We ran r²SCAN on an O atom (bonded to 1 In and 2 Ga; 3.45 Å from the defect) at an O vacancy (charge +2; the missing O was bonded to 2 Ga and 1 Zn; nearest metals Ga at 2.1 Å, Ga at 2.7 Å, Zn at 2.7 Å, Ga at 3.4 Å and Zn at 3.9 Å) in a-InGaZnO4 (cooling rate 270 K/ps) (remark: such values missed their lab check; a learned potential made the glass) and found that its ¹⁷O quadrupole coupling C_Q (eQV_zz/h) is -5.04 MHz and its EFG asymmetry parameter η is 0.77.